{"compound": "hcp Rh", "system": "(0001) face, 8.8 Å thin film", "method": "revPBE", "work function [eV]": 4.9, "experimental value": "Rh (phase not stated): work function 4.8 eV (polycrystal, from Richardson plot, thermionic emission)"}
{"compound": "TiTe2", "space_group": "C2/m", "method": "PBE+D3(BJ)", "density [g/cm³]": 6.677, "mean distance to the nearest neighbour [Å]": 2.747, "mean distance from Ti to its 6 nearest neighbours [Å]": 2.748, "experimental value": "TiTe2 (hexagonal, P-3m1): density 6.34 g/cm³"}
{"compound": "LiYAlSi2", "space_group": "Imm2", "system": "(100) surface, 8.1 Å film", "method": "PBEsol", "remark": "doubtful", "density of states within about 0.2 eV of the Fermi level [states/eV per atom]": 0.319}
{"compound": "3C-SiC", "space_group": "F-43m", "method": "PBE", "calculated band gap [eV]": 1.4, "experimental value": "band gap 2.2 eV (3C, bulk)"}
{"compound": "ordered Ga₀.₅Al₀.₅As", "space_group": "No. 156", "system": "(112̄0) face, 16.0 Å thin film", "method": "LDA", "remark": "doubtful: it includes the strain energy of another functional's geometry", "surface energy [J/m²]": 0.8}
{"compound": "SnGe₄STe₄", "space_group": "No. 160", "system": "(112̄0) face, 6.3 Å thin film", "method": "WC", "ionization potential [eV]": 4.8}
{"compound": "chalcopyrite ZnSnP₂", "method": "PBE+D3", "calculated widest gap near the Fermi level [eV]": 1.107, "calculated gap between filled and empty levels [eV]": 1.107, "experimental value": "band gap 1.66 eV (chalcopyrite, at Γ)"}
{"compound": "CrPAs", "space_group": "No. 12", "system": "(1 0 0) face, 3.6 Å thin film", "method": "SevenNet-0 (machine-learned potential)", "surface energy [J/m²]": 0.8}
{"compound": "Si2GeO6", "space_group": "C2", "system": "neutral Si vacancy, 36-atom cell, from the pure elements", "method": "PBE", "defect formation energy [eV]": 15.4}
{"compound": "Sc2ZnAl", "space_group": "Fm-3m", "system": "neutral Zn vacancy, 32-atom cell", "method": "PBE", "density of states within about 0.4 eV of the Fermi level [states/eV per atom]": 0.692}
{"compound": "In4Se3S", "space_group": "Cm", "system": "sheet, 1 layer", "method": "PBE+D3(BJ)", "remark": "doubtful", "ionization potential [eV]": 6.0}
{"compound": "MgZn2Te3", "space_group": "Pmm2", "system": "neutral Zn interstitial, 24-atom cell, from the pure elements", "method": "r²SCAN+D3(BJ)-ATM", "remark": "doubtful: it includes the strain energy of another functional's geometry", "defect formation energy [eV]": 1.8}
{"compound": "ordered Mg₀.₅Zn₀.₅O", "space_group": "No. 31", "system": "(1 0 0) face, 9.8 Å thin film", "method": "r²SCAN+D3(BJ)", "ionization potential [eV]": 5.9}
{"compound": "CrOBr", "system": "sheet", "method": "PBEsol", "calculated band gap [eV]": 0.5}
{"compound": "4H-SnS₂", "system": "ultrathin sheet, 1-layer slab", "method": "HSE06@PBE", "calculated smallest direct gap [eV]": 2.668, "experimental value": "bulk SnS2 (CdI2 type, P-3m1): smallest direct gap 2.88 eV (single crystal, forbidden direct transitions, optical absorption)"}
{"compound": "SnGeSi₂O₈", "space_group": "No. 5", "method": "PBE0", "calculated band gap [eV]": 6.0}
{"compound": "karrooite (MgTi₂O₅)", "system": "(0 0 1) face, 10.1 Å thin film", "method": "PBEsol", "ionization potential [eV]": 6.3}
{"compound": "C", "space_group": "No. 148", "system": "(101̄1) face, hydrogen-terminated film, 7.1 Å thick", "method": "HSE06@PBE", "ionization potential [eV]": 4.8}
{"compound": "Fe₃Co", "space_group": "No. 65", "system": "(0 1 0) face, 7.9 Å thin film", "method": "PBEsol", "density of states within about 0.2 eV of the Fermi level [states/eV per atom]": 0.949, "spin polarisation near the Fermi level [%]": -35.41, "largest spin moment on one atom [μB]": 2.678}
{"compound": "PdPtSn8", "space_group": "C222", "method": "PET-OMat-S (machine-learned potential)", "volume [Å³ per atom]": 25}
{"compound": "SnC", "space_group": "No. 186", "system": "neutral Cu in an interstitial position (Cuᵢ), 32-atom supercell, C-rich conditions", "method": "PBE", "defect formation energy [eV]": 3.6}
{"compound": "α-SnO", "space_group": "No. 129", "method": "LDA", "density of states at the Fermi level [states/eV per atom]": 0.060}
{"compound": "ScYAlN₃", "space_group": "No. 156", "system": "(112̄0) face, 9.5 Å thin film", "method": "LDA", "ionization potential [eV]": 3.4}
{"compound": "WFe₂Al", "space_group": "No. 225", "method": "MACE-MPA-0 (machine-learned potential)", "remark": "not the ground state", "volume [Å³ per atom]": 12}